Within rev-vdW-DF2, hydrogen adatom on Si-terminated PtSi(011) (lattice axes b < a < c) bearing 7.6 preadsorbed Pt atoms per square nanometre (1.58 nm² cell) (remark: the surface itself rearranges; the layer rearranges into a lower form than its reference) is found to have a shortest bond from adsorbate H to surface Pt of 1.59 Å.